Computed values

crystal & symmetry & system & functional & remark & result \\
\hline
TaC & Fm-3m & Bi migration by the vacancy mechanism, on Ta's site, paired with a vacancy of Ta & DFT (r2SCAN) & - & net Bader charge of the Bi atom in the transition state 1.45 e; magnetic moment of Bi at the transition state 0 Bohr magnetons; saddle-point relaxation volume 16.0 Å³; d$_{min}$(Bi-C) at the TS 2.24 Å \\
the gas-phase silylation PtCl2(CO)2 + SiHCl3 → Pt(SiCl3)Cl(CO)2 + HCl & - & - & r²SCAN-D4//ωB97X-D3(BJ) & not checked against measurements & ΔH$_{rxn}$ at 298 K -20.1 kJ/mol \\
amorphous Ga-Zn oxide (Ga:Zn = 1:5) & - & O atom (bonded to 4 Zn; 3.58 Å from the defect) at interstitial H (charge -1; as H on metal; nearest metals Zn at 1.6 Å, Zn at 1.7 Å, Zn at 2.5 Å, Zn at 3.0 Å and Ga at 3.0 Å) & LAK on r²SCAN geometries & such values missed their lab check; a learned potential made the glass; usually not the lowest form at this charge; includes a lasting rearrangement of the glass & ¹⁷O C_Q 2.78 MHz \\
non-crystalline In$_{2}$O$_{3}$ & - & 10 O atoms (those within 4 Å of the defect) at an O vacancy (charge 0; the missing O was bonded to 3 In; nearest metals In at 1.8 Å, In at 2.0 Å, In at 2.6 Å, In at 3.5 Å and In at 3.8 Å) & DFT (r2SCAN) & not checked against measurements; a learned potential made the glass; the structure isn't a minimum in HSE06 & initial-state contribution to the mean oxygen 1s binding-energy shift from the same atoms in the absence of the defect 0.09 eV \\
non-crystalline InGaZnO$_{4}$ & - & O vacancy holding one H (charge 0; as H on metal; the missing O was bonded to 2 In and 1 Zn; nearest metals In at 2.0 Å, In at 2.0 Å, Zn at 2.2 Å, Ga at 2.9 Å and Ga at 3.0 Å) & HSE06 on r²SCAN geometries & not checked against measurements; a learned potential made the glass; it may ionize in a larger cell; this form is never the stable one in HSE06 & RMS field spread σ$_{B}$ of the whole In, Ga and H EPR hyperfine pattern about its center of gravity 313.5 mT; RMS field spread σ$_{B}$ of the whole In, Ga and H EPR hyperfine pattern about its center of gravity (largest single-nucleus contribution excluded) 147.3 mT; spin delocalization (participation ratio, fraction of the ~170-atom cell) 0.051 \\
Si–H bond cleavage in the silicon cluster model Si(SiH$_{3}$)$_{3}$-H by OH⁻ in aqueous solution & - & 1 further explicit water, etchant at 1 mol/L, associative path & PBE0-D3(BJ)/SMD//B3LYP-D4 & this method missed its lab check; the change with temperature is unreliable; with so few waters the barrier may be far off & log10(k$_{Eyring}$/s⁻¹) per bond at 80 °C with 1 mol/L etchant 4.3 \\
θ-aluminum oxide & - & oxygen-site vacancy (V$_\text{O}$), on the O site with 3 Al neighbours at a mean 1.79 Å, net spin 1 μB at charge +1 and 0 μB at charge 0, in a metastable form at charge +1 & DD-r²SCAN & one charge is never the lowest (negative U) & configuration-coordinate difference ΔQ between the q = +1 and q = 0 equilibrium geometries 2.06 amu^½ Å; max. atomic displacement, +1/0 0.22 Å \\
amorphous In-Zn oxide (In:Zn = 2:1) & - & O atom (bonded to 2 In and 2 Zn; 3.97 Å from the defect) at interstitial H (charge +1; as a hydroxyl; nearest metals Zn at 2.4 Å, In at 2.5 Å, In at 2.6 Å, In at 2.7 Å and Zn at 2.8 Å) & DFT (r2SCAN) & such values missed their lab check; a learned potential made the glass & ¹⁷O C_Q 2.42 MHz; electric field gradient asymmetry parameter 0.08 \\
Si dangling bond (backed by two C and one N) with an added Cl near the nitrided SiO$_{2}$/4H-SiC(11$\bar{2}$0) interface & - & 0.7 Å into the 4H-SiC from interface 1 & HISS & one site in one model; the site was built around H, so may be tight; a lower structure may be missing; includes a wider rearrangement of the stack; not checked against measurements & reaction energy ΔE for passivation with Cl$_{2}$ molecules as the atom reservoir (ΔE < 0 if exothermic, E$_{F}$ at midgap in 4H-SiC) -3.65 eV; reaction energy of passivation by HCl with 1/2 H$_{2}$ released (negative if exothermic), E$_{F}$ at mid-gap of 4H-SiC -2.63 eV \\
AsH3 adsorbed on bare GaN(10-10) & - & coverage 1.01 per nm², intact & RPBE-D3//r²SCAN+rVV10 & not checked against measurements & energy of adsorption, negative when adsorption is favorable -0.76 eV \\
an adatom of Re on free-standing monolayer 2H-WSe2 & - & - & rev-vdW-DF2 & the same atoms are lower as another defect; not checked against measurements & neutral formation energy referenced to hcp Re 5.85 eV \\
3C-silicon carbide & F$\bar{4}$3m & arsenic-vacancy pair (As$_\text{Si}$–V$_\text{Si}$), in the lowest form on its migration path & DFT (r2SCAN) & a rival form or path lies close; not checked against measurements & relaxation volume in charge state 0 -5.6 Å³ \\
molybdenum monocarbide & P$\bar{6}$m2 & substitutional gallium impurity at the molybdenum site (Ga$_\text{Mo}$) & PBEsol on r²SCAN geometries & not checked against measurements & solution energy of Ga relative to bulk Ga and bulk Mo 4.21 eV \\
HI* dissociation into H* and I* on Cl-covered Ir(111) (7.8 Cl atoms nm⁻²) & - & 1.03 nm² cell & r²SCAN+rVV10//rev-vdW-DF2 & the same calculation in rev-vdW-DF2 missed its lab check on clean surfaces' barriers; the layer rearranges into a higher form than its reference, and a lower one may exist; the search may have missed a lower arrangement of the layer & E$_{TS}$ − E$_{IS}$, with the adsorbed reactant as initial state 0.31 eV; reverse activation energy relative to the separately adsorbed products 1.10 eV \\
Si(100)-(2×1), with one H on each dimer atom & - & etch step (*Si)2(*SiH)SiBr + Br2(g) → (*Si)2SiBr2 + *SiHBr (Br2 breaking the Si-Si dimer bond), 1.18 nm² cell & HSE06-D3(BJ)//r²SCAN+rVV10 & not checked against measurements; the molecule's second half may instead land elsewhere or escape & E$_{rxn}$ (product minus isolated reactants) -2.54 eV \\
amorphous In-Ga-O with In:Ga = 1:2 & - & Ga atom (neighbours O at 1.78, 1.90 and 1.97 Å; H at 1.54 Å; nearest metal Ga at 2.94 Å; 1.54 Å from the defect) at an O vacancy with one H 4.3 Å away (charge +1; as H on metal; the missing O was bonded to 1 In and 2 Ga; the metals nearest to the vacant site are Ga at 1.9 Å, In at 2.0 Å, Ga at 2.3 Å, In at 2.9 Å and Ga at 3.5 Å) & DFT (r2SCAN) & not checked against measurements; a learned potential made the glass; without the cell's charged background, about 0.2 eV higher per unit of positive charge; with the core hole its sign may differ & initial-state Ga 1s core-level binding energy shift relative to the Ga average in the defect-free film 0.18 eV; initial-state ΔBE(Ga 1s) vs. the same atom without the defect -0.02 eV \\
AlH(CH$_{3}$)Cl on the θ-CuAl$_{2}$(101) surface terminated by Al and Cu & - & - & rev-vdW-DF2 & - & aluminum–chlorine bond length in the adsorbate 2.32 Å; aluminum–hydrogen bond length in the adsorbate 1.75 Å \\
aluminum nitride & - & yttrium-vacancy pair (Y$_\text{Al}$–V$_\text{Al}$), charge -2, spin 1/2, about Cs symmetry, nucleus: N with 4 Al at 1.88 to 1.91 Å, 2.88 Å from the atom with the most spin, mean of 2 alike & hybrid DFT (HSE06) & - & isotropic hyperfine parameter A$_{iso}$ of ¹⁴N 3.61 MHz; ¹⁴N anisotropic hyperfine constant b (A∥ = a + 2b) 1.76 MHz; ¹⁴N nuclear quadrupole coupling constant -0.07 MHz; N↑ − N↓ in the atom's Voronoi cell 0.029 electrons; spin-up minus spin-down s occupation in the atom's PAW sphere 0.002 electrons; net p-electron spin within the atom's projector augmented-wave sphere 0.021 electrons \\
molybdenum phosphide & P$\bar{6}$m2 & free-standing (11$\bar{2}$0) slab, 1.13 nm thick,, 7 atomic layers, with 5.6 H atoms/nm² adsorbed in an ordered layer on the top face, 300 K, current along [0001], by projection on atomic spheres & DFT (r2SCAN) & magnetic here, unlike the bulk, perhaps spuriously; functionals differ widely on its moments & ballistic conductance fraction on the H adatoms 0.2 %; relative contribution of atomic layer 1 from the top (molybdenum and phosphorus) to the ballistic conductance 19.6 %; relative contribution of atomic layer 2 from the top (molybdenum and phosphorus) to the ballistic conductance 12.1 %; relative contribution of atomic layer 3 from the top (molybdenum and phosphorus) to the ballistic conductance 13.7 %; relative contribution of atomic layer 4 from the top (molybdenum and phosphorus) to the ballistic conductance 14.2 %; relative contribution of atomic layer 5 from the top (molybdenum and phosphorus) to the ballistic conductance 11.2 % \\
single Cd atom on suspended single-layer InSe with one V_Se in the top face & - & - & RPBE on r²SCAN+rVV10 geometries & the same calculation in r2SCAN+rVV10 missed its lab check & energy of the transition state for crossing the sheet, with the free atom as zero 1.58 eV; energy relative to an adatom on the pristine sheet at the transition state for passing through 1.40 eV \\
α-cristobalite SiO$_{2}$(101) surface with 4.9 single silanol groups per nm² & - & band of the Sn-O stretch of OH bonded to Sn (one mode per cell) at the reacting site after the step Sn-O-H* + HfCl4 → Sn-O-HfCl3* + HCl (earlier: SnCl4 binds at O-H and loses Cl as HCl, then H2O replaces the grafted group's Cl with OH, releasing HCl (three times)), 1.6 nm² cell & r²SCAN+rVV10 & such values missed their lab check in r2SCAN+rVV10; the product may have lower forms & harm. freq. 594 cm^-1 \\
C-type yttria & - & fluorine-zirconium pair (F$_\text{O}$–Zr$_\text{Y}$), charge -1, spin 1/2, on the Y site with 6 O at a mean 2.28 Å, about C1 symmetry, nucleus: Zr with 5 O at 2.07 to 2.44 Å, part of the defect, 3.94 Å from the atom with the most spin & hybrid DFT (HSE06) & - & N↑ − N↓ in the atom's Voronoi cell 0.004 electrons; d-orbital spin population in the atom's PAW sphere 0.003 electrons \\
gaseous Se(NH2)(NEt2) & - & name: amido(diethylamido)selenium & CCSD(T)//ωB97X-D3(BJ) & not checked against measurements & vertical IE 8.48 eV \\
amorphous In-Ga-O with In:Ga = 2:1 & - & O atom (bonded to 1 In and 2 Ga; 2.58 Å from the defect) at an O vacancy holding one H (charge +1; as H on metal; the missing O was bonded to 2 In and 2 Ga; nearest metals In at 1.9 Å, Ga at 2.0 Å, In at 2.1 Å, Ga at 2.9 Å and Ga at 3.6 Å) & HSE06 on r²SCAN geometries & such values missed their lab check; a learned potential made the glass; includes a lasting rearrangement of the glass & ¹⁷O C_Q 5.54 MHz \\